DFT results

Compound & Symmetry & System & Theory & Remark & Result & measured \\
\hline
As$_{5}$Ga$_{6}$P & P3m1, No. 156 & - & PET-OMAD-S (machine-learned potential) & - & elastic constant C44 33.15 GPa; Poisson's ratio (Hill average) 0.257; Vickers hardness (empirical estimate) 5.749 GPa; longitudinal speed of sound in a polycrystal 4.770 km/s; transverse speed of sound in a polycrystal 2.726 km/s; elastic Debye temperature 320.6 K & - \\
Ba$_{2}$OTe & R$\bar{3}$m, No. 166 & (11$\bar{2}$0) in-plane biaxial strain of +1.5% & HSE06@PBE & - & calculated band gap 1.56 eV & unstrained Ba2OTe (P4/nmm): optical gap = 3.0 eV (approximate value) \\
Al$_{4}$AsP$_{3}$ & I$\bar{4}$2m, No. 121 & - & PET-OMAD-S (machine-learned potential) & - & formation energy -0.53 eV/atom & - \\
B$_{2}$PSb & R3m, No. 160 & under an applied pressure of 8 GPa & PET-MAD-S 1.6 (machine-learned potential) & - & volume 14.0 Å³/atom & - \\
WSeTe & - & sheet & PBE & doubtful & ionization energy 5.28 eV & - \\
1T-SnSe2 & P-3m1 & - & PBE+D3 & - & calculated smallest direct gap 0.818 eV & smallest direct gap = 1.97 eV (CdI2 type, single crystal, 77 K, allowed direct transitions, optical absorption edge) \\
HfN$_{8}$TiZr$_{6}$ & P2/m, No. 10 & uniaxial strain ε = -1.5% along [010] & SevenNet-l3i5 (machine-learned potential) & - & volume 11.8 Å³/atom & - \\
H$_{6}$KLuMg & P3m1, No. 156 & - & PBEsol & - & volume 10.0 Å³/atom & - \\
ε-NTa & P$\bar{6}$2m, No. 189 & (0001) in-plane biaxial strain of +3% & rVV10 & doubtful & density of states within about 0.2 eV of the Fermi level 0.099 states/eV per atom & - \\
GeSiTi & Fdd2, No. 43 & shear strain of +2.4% between the [100] and [001] directions & PW91 & - & density of states within about 0.2 eV of the Fermi level 0.348 states/eV per atom & - \\
B$_{2}$Co$_{3}$Pd & Fmm2, No. 42 & spin-paired calculation & r2SCAN & doubtful: it includes the strain energy of another functional's geometry & energy relative to the ferromagnetic start 240.1 meV per Co atom & - \\
O$_{4}$SiSn & P2$_{1}$, No. 4 & (100) in-plane biaxial strain of -1.6% & PBE & - & longest distance from Si to its first shell of neighbours 1.642 Å; strain normal to the (100) plane 1.338 % & - \\
B$_{4}$W & Immm, No. 71 & (001) in-plane biaxial strain of +0.75% & MACE-MPA-0 (machine-learned potential) & without LO-TO splitting & highest zone-center phonon frequency 829 cm-1 & - \\
CuSbSn$_{8}$ & C222, No. 21 & - & PBEsol & - & formation energy 0.02 eV/atom & - \\
Au$_{2}$Ga$_{2}$SeTe$_{3}$ & Pmm2, No. 25 & under an applied pressure of 4.5 GPa & r2SCAN & - & calculated band gap 0.00 eV & - \\
HfO$_{6}$Sr$_{2}$Ti & Fm$\bar{3}$m, No. 225 & (111) in-plane biaxial strain of +2.4% & PBE & - & mean electron effective mass 0.65 m_e & - \\
Ag$_{3}$Al$_{2}$Ni$_{3}$ & Pmm2, No. 25 & (001) in-plane biaxial strain of +1% & LDA & - & density of states within about 0.2 eV of the Fermi level 0.535 states/eV per atom; energy relative to the unstrained cell 1.712 meV/atom; mean in-plane stress, positive in tension 2.006 GPa & - \\
MnRu2NiAl4 & Cmmm, orthorhombic & - & SevenNet-l3i5 (machine-learned potential) & - & shear modulus (Hill average) 54.53 GPa; Young's modulus (Hill average) 147.3 GPa & - \\
WMoS3Te & - & sheet & r2SCAN & - & lattice constant a 3.279 Å; lattice constant b 5.635 Å; mean distance to the nearest neighbour 2.452 Å; height between the outermost atoms 3.479 Å & - \\
ScSi$_{5}$V$_{5}$ & C2/m, No. 12 & - & PBE & - & formation energy -0.61 eV/atom & - \\
GePb$_{3}$Sn$_{2}$ & Cm, No. 8 & - & MACE-MPA-0 (machine-learned potential) & - & volume 36.7 Å³/atom & - \\
KHgCl3 & Pm-3m & - & PBEsol & - & density of states within about 0.2 eV of the Fermi level 0.092 states/eV per atom; shear modulus (Hill average) 9.56 GPa; Young's modulus (Hill average) 26.24 GPa; elastic constant C11 55.83 GPa; elastic constant C12 23.79 GPa; elastic constant C44 6.67 GPa & - \\
Co$_{2}$NiRuSi$_{8}$ & R3m, No. 160 & (10$\bar{1}$0) in-plane biaxial strain of -1% & PBE & - & lattice constant c 38.28 Å; density 5.199 g/cm³; mean distance to the nearest neighbour 2.307 Å; shortest distance from Si to its first shell of neighbours 2.248 Å; longest distance from Si to its first shell of neighbours 2.777 Å; strain normal to the (10-10) plane 1.127 % & - \\
O$_{6}$SnSr$_{2}$Zr & C2/m, No. 12 & - & PBE & - & density 5.751 g/cm³; mean distance to the nearest neighbour 2.174 Å; lattice constant a 10.04 Å; lattice constant b 5.818 Å; lattice constant c 5.835 Å; β of the conventional cell 125.4 ° & - \\
Co3NiSi8 & C2/m & +1% biaxial strain in the (001) plane, other dimensions held & GFN1-xTB (tight binding) & - & energy relative to the unstrained cell 2.706 meV/atom; mean in-plane stress, positive in tension 2.952 GPa & - \\
B2 RuV & Pm$\bar{3}$m, No. 221 & - & r2SCAN & - & bulk modulus 274 GPa & - \\
CCoLuMn$_{3}$ & P6/mmm, No. 191 & - & PBE & - & lattice constant a 5.066 Å; lattice constant c 6.812 Å & - \\
Zn6S5Se & P3m1 & - & PBE & - & mean electron effective mass 0.16 m_e & - \\
MgO$_{3}$Si ilmenite & - & - & PBE & - & formation energy -2.72 eV/atom & formation enthalpy = -1486.6 kJ/mol (ilmenite, 298.15 K) \\
Ga$_{2}$InO$_{6}$Sc & R3, No. 146 & (0001) plane strained biaxially by +2.4%, remaining dimensions unchanged & PBE & - & energy relative to the unstrained cell 16.58 meV/atom; mean in-plane stress, positive in tension 9.659 GPa & - \\
Fe$_{2}$IrOsTa$_{4}$ & R$\bar{3}$m, No. 166 & uniaxial strain ε = -1.2% along [0001] & PW91 & - & net magnetic moment 0.44 μB/atom & - \\
Lu2YSc3O9 & P3m1 & -3% biaxial strain in the (0001) plane & PET-MAD-S 1.6 (machine-learned potential) & - & energy relative to the unstrained cell 22.38 meV/atom; mean in-plane stress, positive in tension -10.26 GPa & - \\